missing O atom with N added, near the boundary of amorphous Al2O3 on amorphous InGaZnO4, a-Al2O3 side of interface 1, d = 1.2 Å; HISS (remark: one site in one model; a metastable level in HSE06; includes a wider rearrangement of the stack; an unsure charge correction; the same calculation in HSE06 missed its lab check); thermodynamic charge-state transition energy (+4/+3) measured from the valence band top of amorphous InGaZnO4: 1.87 eV
W_Ga with added H near the a-SiO2/a-InGaZnO4 interface, a-InGaZnO4 side of interface 1, d = 2.7 Å; HISS (remark: one site in one model; one charge is only metastable; the glass itself may hold the carrier; the same calculation in HSE06 missed its lab check); thermodynamic charge-state transition energy (+1/0) measured from the valence band top of amorphous InGaZnO4: 4.09 eV
interstitial H near the a-HfO2/a-InGaZnO4 interface, 1.9 Å inside a-InGaZnO4 from interface 1, O coordination number 1 (q = +1) and 1 (q = -1); HISS (remark: one site in one model; one charge is only metastable; the glass itself may hold the carrier; the H stays a proton, with its electrons on the stack's own atoms; its depth differs with its charge; the same calculation in HSE06 missed its lab check); thermodynamic charge-state transition energy (+1/-1) measured from the valence band top of amorphous InGaZnO4: 4.05 eV